Q: What does r²SCAN+rVV10 give for the reaction Si-O + HCl → Si-Cl + H-O of one molecule with one Si-O bond in SiCO glass without hydrogen (carbon content 9 at.%, represented by Si42C10O64) (at one 1.65 Å bond picked for a low transition state, with the attacked Si bonded to 3 O and 1 C, and the leaving O to 2 Si at an angle of 92° to the bond) (remark: not checked against measurements; the glass is a bond-switching model)?
A: The insertion energy of the intact molecule from the gas phase to a site beside the bond in the empty glass is -0.55 eV.

Task: estimate the r²SCAN on r²SCAN+rVV10 geometries result for the reaction Na-O + H2O → Na-OH + H-O of one molecule with one Na-O bond in amorphous-phase Na2Si2O5 (at one 2.23 Å bond picked as typical, with the attacked Na bonded to 5 O, and the leaving O to 1 Si and 3 Na at angles of 97°, 97° and 134° to the bond) (remark: not checked against measurements; a learned potential made the glass; other bonds change too; the search is unsure in glasses with a metal).
Answer: insertion energy of the intact molecule from the gas phase to a site beside the bond in the empty glass -0.89 eV

Task: estimate the PBE0-D3(BJ) on r²SCAN+rVV10 geometries result for the reaction B-O + NH3 → B-NH2 + H-O of one molecule with one B-O bond in borophosphosilicate glass (BPSG) with 3 B and 2 P atoms per 14 Si atoms (Si28B6P4O75 cell) (at one 1.36 Å bond picked for a low product, with the attacked B bonded to 3 O, and the leaving O to 1 B and 1 Si at an angle of 149° to the bond) (remark: not checked against measurements; the glass is a bond-switching model).
Answer: insertion energy of the intact molecule from the gas phase to a site beside the bond in the empty glass -0.89 eV

Task: estimate the r²SCAN on r²SCAN+rVV10 geometries result for the reaction P-O + HF → P-F + H-O of one molecule with one P-O bond in phosphosilicate glass with one P to eight Si (modelled as Si32P4O74) (at one 1.55 Å bond picked as typical, with the attacked P bonded to 4 O, and the leaving O to 1 P and 1 Si at an angle of 147° to the bond) (remark: not checked against measurements; the glass is a bond-switching model).
Answer: insertion energy of the intact molecule from the gas phase to a site beside the bond in the empty glass -0.50 eV

Q: What does r²SCAN on r²SCAN+rVV10 geometries give for the reaction Si-F + H2O → Si-OH + HF of one molecule with one Si-F bond in fluorinated silica glass (SiOF) at 7 at.% F (simulated as Si36F8O68) (at one 1.58 Å bond picked as typical, with the attacked Si bonded to F at 1.58, O at 1.60, O at 1.61 and O at 1.61 Å, and the leaving F to 1 Si) (remark: not checked against measurements; the glass is a bond-switching model)?
A: The insertion energy of the intact molecule from the gas phase to a site beside the bond in the empty glass is 0.13 eV.

Q: What does PBE0-D3(BJ) on r²SCAN+rVV10 geometries give for the reaction Si-O + H2 → Si-H + H-O of one molecule with one Si-O bond in a-SiOCN (11 at.% H, Si40O40N18C10H14 supercell) (at one 1.68 Å bond picked for a low transition state, with the attacked Si bonded to 2 O, 1 N and 1 C, and the leaving O to 2 Si at an angle of 153° to the bond) (remark: not checked against measurements; the glass is a bond-switching model)?
A: The insertion energy of the intact molecule from the gas phase to a site beside the bond in the empty glass is -0.17 eV.

Task: estimate the PBE0-D3(BJ) on r²SCAN+rVV10 geometries result for the reaction Al-O + NH3 → Al-NH2 + H-O of one molecule with one Al-O bond in amorphous-phase Zr2Al2O7 (at one 1.79 Å bond picked for a low product, with the attacked Al bonded to 4 O, and the leaving O to 2 Al and 1 Zr at angles of 112° and 135° to the bond) (remark: not checked against measurements; a learned potential made the glass; other bonds change too; the search is unsure in glasses with a metal).
Answer: insertion energy of the intact molecule from the gas phase to a site beside the bond in the empty glass 0.81 eV

Task: estimate the r²SCAN on r²SCAN+rVV10 geometries result for the reaction Si-O + HF → Si-F + H-O of one molecule with one Si-O bond in low-k organosilicate glass (SiCOH) with a 1:1 CH3:Si ratio (Si22C22O33H66 supercell) (at one 1.63 Å bond picked as typical, with the attacked Si bonded to 3 O and 1 C, and the leaving O to 2 Si at an angle of 148° to the bond) (remark: not checked against measurements; the glass is a bond-switching model).
Answer: insertion energy of the intact molecule from the gas phase to a site beside the bond in the empty glass -0.29 eV

Q: What does r²SCAN on r²SCAN+rVV10 geometries give for the reaction Si-O + CH3OH → Si-OCH3 + H-O of one molecule with one Si-O bond in organosilicate glass (SiCOH) with two methyl groups to three Si (modelled as Si27C18O45H54) (at one 1.63 Å bond picked for a low transition state and for a low product, with the attacked Si bonded to 4 O, and the leaving O to 2 Si at an angle of 126° to the bond) (remark: not checked against measurements; the glass is a bond-switching model)?
A: The insertion energy of the intact molecule from the gas phase to a site beside the bond in the empty glass is -0.24 eV.

Task: estimate the rev-vdW-DF2 on r²SCAN+rVV10 geometries result for the reaction Si-N + H2O → Si-OH + H-N of one molecule with one Si-N bond in a-SiCN:H with 39 at.% H (modeled as Si36N22C28H54) (at one 1.79 Å bond picked for a low product, with the attacked Si bonded to 4 N, and the leaving N to 3 Si at angles of 112° and 127° to the bond) (remark: not checked against measurements; the glass is a bond-switching model).
Answer: insertion energy of the intact molecule from the gas phase to a site beside the bond in the empty glass 1.21 eV

Task: estimate the r²SCAN+rVV10 result for the reaction Si-H + NH3 → Si-NH2 + H2 of one molecule with one Si-H bond in amorphous silicon nitride with 20 at.% incorporated H (SiN:H, simulated as Si44N62H26) (at one 1.48 Å bond picked as typical, with the attacked Si bonded to H at 1.48, N at 1.71, N at 1.75 and N at 1.75 Å, and the leaving H to 1 Si) (remark: not checked against measurements; the glass is a bond-switching model).
Answer: insertion energy of the intact molecule from the gas phase to a site beside the bond in the empty glass -0.12 eV

Task: estimate the rev-vdW-DF2 on r²SCAN+rVV10 geometries result for the reaction Ga-O + H2 → Ga-H + H-O of one molecule with one Ga-O bond in amorphous-phase InGaZnO4 (at one 2.11 Å bond picked as typical, with the attacked Ga bonded to 5 O, and the leaving O to 1 Zn, 2 In and 1 Ga at angles of 98°, 110° and 139° to the bond) (remark: not checked against measurements; a learned potential made the glass; the search is unsure in glasses with a metal).
Answer: insertion energy of the intact molecule from the gas phase to a site beside the bond in the empty glass 0.44 eV

Task: estimate the rev-vdW-DF2 on r²SCAN+rVV10 geometries result for the reaction Si-N + HBr → Si-Br + H-N of one molecule with one Si-N bond in amorphous Si2N2O (at one 1.73 Å bond picked for a low transition state, with the attacked Si bonded to 1 O and 3 N, and the leaving N to 3 Si at angles of 93° and 156° to the bond) (remark: not checked against measurements; a learned potential made the glass).
Answer: insertion energy of the intact molecule from the gas phase to a site beside the bond in the empty glass 0.66 eV

Task: estimate the r²SCAN on r²SCAN+rVV10 geometries result for the reaction Si-OH + NH3 → Si-NH2 + H2O of one molecule with one Si-OH bond in amorphous SiO2 network averaging 1/6 OH group per Si atom (model stoichiometry Si36O75H6) (at one 1.61 Å bond picked as typical, with the attacked Si bonded to 4 O, and the leaving O to 1 H and 1 Si at an angle of 119° to the bond) (remark: not checked against measurements; the glass is a bond-switching model).
Answer: insertion energy of the intact molecule from the gas phase to a site beside the bond in the empty glass -0.24 eV

Task: estimate the PBE0-D3(BJ) on r²SCAN+rVV10 geometries result for the reaction As-As + H2O → As-OH + H-As of one molecule with one As-As bond in amorphous-phase As2Se3 (at one 2.52 Å bond picked for a low transition state, with the attacked As bonded to 2 Se and 1 As, and the leaving As to 2 Se and 1 As at angles of 86° and 96° to the bond) (remark: not checked against measurements; a learned potential made the glass; includes a lasting rearrangement of the glass).
Answer: insertion energy of the intact molecule from the gas phase to a site beside the bond in the empty glass 0.63 eV

Task: estimate the rev-vdW-DF2 on r²SCAN+rVV10 geometries result for the reaction Si-Si + HF → Si-F + H-Si of one molecule with one Si-Si bond in amorphous Si40O70 cell representing SiOₓ at x = 1.75 (at one 2.32 Å bond picked as typical, with the attacked Si bonded to 3 O and 1 Si, and the leaving Si to 2 O and 2 Si at angles of 106°, 106° and 117° to the bond) (remark: not checked against measurements; the glass is a bond-switching model).
Answer: insertion energy of the intact molecule from the gas phase to a site beside the bond in the empty glass 0.10 eV

Task: estimate the r²SCAN+rVV10 result for the reaction Hf-O + H2 → Hf-H + H-O of one molecule with one Hf-O bond in amorphous HfO2 (at one 2.2 Å bond picked as typical, with the attacked Hf bonded to 8 O, and the leaving O to 3 Hf at angles of 103° and 144° to the bond) (remark: not checked against measurements; a learned potential made the glass; the search is unsure in glasses with a metal).
Answer: insertion energy of the intact molecule from the gas phase to a site beside the bond in the empty glass 0.36 eV

Task: estimate the PBE0-D3(BJ) on r²SCAN+rVV10 geometries result for the reaction B-N + HF → B-F + H-N of one molecule with one B-N bond in amorphous SiBCN with 8% H (modelled as Si28B24N54C8H10) (at one 1.45 Å bond picked for a low transition state and for a low product, with the attacked B bonded to 3 N, and the leaving N to 1 H and 2 B at angles of 104° and 118° to the bond) (remark: not checked against measurements; the glass is a bond-switching model; this glass's gap and easiest reactions may be those of defects).
Answer: insertion energy of the intact molecule from the gas phase to a site beside the bond in the empty glass -0.62 eV

Task: estimate the r²SCAN on r²SCAN+rVV10 geometries result for the reaction Al-O + H2 → Al-H + H-O of one molecule with one Al-O bond in amorphous-phase Al2O3 (at one 1.78 Å bond picked as typical, with the attacked Al bonded to 5 O, and the leaving O to 3 Al at angles of 129° and 136° to the bond) (remark: not checked against measurements; a learned potential made the glass; the search is unsure in glasses with a metal).
Answer: insertion energy of the intact molecule from the gas phase to a site beside the bond in the empty glass 0.40 eV

Task: estimate the PBE0-D3(BJ) on r²SCAN+rVV10 geometries result for the reaction Si-O + HF → Si-F + H-O of one molecule with one Si-O bond in amorphous-phase Si4O5N2 (at one 1.64 Å bond picked for a low transition state, with the attacked Si bonded to 3 O and 1 N, and the leaving O to 2 Si at an angle of 94° to the bond) (remark: not checked against measurements; a learned potential made the glass).
Answer: insertion energy of the intact molecule from the gas phase to a site beside the bond in the empty glass -0.46 eV

Task: estimate the rev-vdW-DF2 on r²SCAN+rVV10 geometries result for the reaction Si-H + H2O → Si-OH + H2 of one molecule with one Si-H bond in a-SiCN:H with 21 at.% H (modeled as Si46N32C26H28) (at one 1.48 Å bond picked as typical, with the attacked Si bonded to 1 H, 1 N and 2 C, and the leaving H to 1 Si) (remark: not checked against measurements; the glass is a bond-switching model; this glass's gap and easiest reactions may be those of defects).
Answer: insertion energy of the intact molecule from the gas phase to a site beside the bond in the empty glass -0.45 eV

Task: estimate the rev-vdW-DF2 on r²SCAN+rVV10 geometries result for the reaction Si-O + HBr → Si-Br + H-O of one molecule with one Si-O bond in amorphous-phase SiO2 (at one 1.64 Å bond picked for a low transition state, with the attacked Si bonded to 4 O, and the leaving O to 2 Si at an angle of 128° to the bond) (remark: not checked against measurements; a learned potential made the glass).
Answer: insertion energy of the intact molecule from the gas phase to a site beside the bond in the empty glass -0.25 eV

Q: What does r²SCAN+rVV10 give for the reaction Si-O + H2O → Si-OH + H-O of one molecule with one Si-O bond in amorphous-phase MgSiO3 (at one 1.55 Å bond picked for a low transition state, with the attacked Si bonded to 4 O, and the leaving O to 1 Si and 1 Mg at an angle of 151° to the bond) (remark: not checked against measurements; a learned potential made the glass; other bonds change too; the search is unsure in glasses with a metal)?
A: The insertion energy of the intact molecule from the gas phase to a site beside the bond in the empty glass is -0.60 eV.

Task: estimate the r²SCAN on r²SCAN+rVV10 geometries result for the reaction Si-C + HCl → Si-Cl + H-C of one molecule with one Si-C bond in OSG (SiCOH) with a Si-CH2-Si to Si-O-Si ratio of 1:3 (Si32C16O48H32 cell) (at one 1.84 Å bond picked as typical, with the attacked Si bonded to 3 O and 1 C, and the leaving C to 2 H and 2 Si at angles of 105°, 106° and 132° to the bond) (remark: not checked against measurements; the glass is a bond-switching model).
Answer: insertion energy of the intact molecule from the gas phase to a site beside the bond in the empty glass -0.17 eV

Task: estimate the r²SCAN+rVV10 result for the reaction Si-C + H2 → Si-H + H-C of one molecule with one Si-C bond in hydrogenated amorphous silicon carbide (SiC:H) with 42% H (modelled as Si40C44H60) (at one 1.94 Å bond picked for a low transition state, with the attacked Si bonded to 3 C and 1 Si, and the leaving C to 1 H and 3 Si at angles of 105°, 111° and 112° to the bond) (remark: not checked against measurements; the glass is a bond-switching model).
Answer: insertion energy of the intact molecule from the gas phase to a site beside the bond in the empty glass 0.74 eV

Task: estimate the rev-vdW-DF2 on r²SCAN+rVV10 geometries result for the reaction Zr-O + NH3 → Zr-NH2 + H-O of one molecule with one Zr-O bond in amorphous-phase ZrO2 (at one 2.03 Å bond picked for a low transition state, with the attacked Zr bonded to 7 O, and the leaving O to 3 Zr at angles of 106° and 110° to the bond) (remark: not checked against measurements; a learned potential made the glass; other bonds change too; the search is unsure in glasses with a metal).
Answer: insertion energy of the intact molecule from the gas phase to a site beside the bond in the empty glass -0.18 eV

Q: What does rev-vdW-DF2 on r²SCAN+rVV10 geometries give for the reaction Ge-S + HF → Ge-F + H-S of one molecule with one Ge-S bond in amorphous GeS2 (at one 2.25 Å bond picked for a low transition state, with the attacked Ge bonded to 4 S, and the leaving S to 2 Ge at an angle of 104° to the bond) (remark: not checked against measurements; a learned potential made the glass; other bonds change too; includes a lasting rearrangement of the glass)?
A: The insertion energy of the intact molecule from the gas phase to a site beside the bond in the empty glass is -0.16 eV.

Task: estimate the rev-vdW-DF2 on r²SCAN+rVV10 geometries result for the reaction Si-N + H2 → Si-H + H-N of one molecule with one Si-N bond in amorphous Si3N4 (at one 1.66 Å bond picked for a low transition state and for a low product, with the attacked Si bonded to 4 N, and the leaving N to 2 Si at an angle of 113° to the bond) (remark: not checked against measurements; a learned potential made the glass).
Answer: insertion energy of the intact molecule from the gas phase to a site beside the bond in the empty glass 1.60 eV

Task: estimate the rev-vdW-DF2 on r²SCAN+rVV10 geometries result for the reaction Sr-O + H2O → Sr-OH + H-O of one molecule with one Sr-O bond in amorphous-phase SrTiO3 (at one 2.63 Å bond picked for a low transition state, with the attacked Sr bonded to 7 O, and the leaving O to 1 Ti and 3 Sr at angles of 90°, 118° and 145° to the bond) (remark: not checked against measurements; a learned potential made the glass; other bonds change too; the search is unsure in glasses with a metal).
Answer: insertion energy of the intact molecule from the gas phase to a site beside the bond in the empty glass -0.93 eV

Q: What does r²SCAN+rVV10 give for the reaction Si-O + H2O → Si-OH + H-O of one molecule with one Si-O bond in amorphous-phase Hf2Si2O5N2 (at one 1.7 Å bond picked as typical, with the attacked Si bonded to 3 O and 1 N, and the leaving O to 2 Si and 1 Hf at angles of 121° and 127° to the bond) (remark: not checked against measurements; a learned potential made the glass; other bonds change too; the search is unsure in glasses with a metal)?
A: The insertion energy of the intact molecule from the gas phase to a site beside the bond in the empty glass is 0.04 eV.

Task: estimate the rev-vdW-DF2 on r²SCAN+rVV10 geometries result for the reaction Si-O + HF → Si-F + H-O of one molecule with one Si-O bond in amorphous Si44O66 cell representing SiOₓ at x = 1.5 (at one 1.66 Å bond picked for a low transition state, with the attacked Si bonded to 3 O and 1 Si, and the leaving O to 2 Si at an angle of 121° to the bond) (remark: not checked against measurements; the glass is a bond-switching model).
Answer: insertion energy of the intact molecule from the gas phase to a site beside the bond in the empty glass -0.44 eV

Task: estimate the PBE0-D3(BJ) on r²SCAN+rVV10 geometries result for the reaction Ga-O + H2O → Ga-OH + H-O of one molecule with one Ga-O bond in amorphous-phase Ga2O3 (at one 1.84 Å bond picked as typical, with the attacked Ga bonded to 4 O, and the leaving O to 3 Ga at angles of 114° and 114° to the bond) (remark: not checked against measurements; a learned potential made the glass; other bonds change too; the search is unsure in glasses with a metal).
Answer: insertion energy of the intact molecule from the gas phase to a site beside the bond in the empty glass 0.55 eV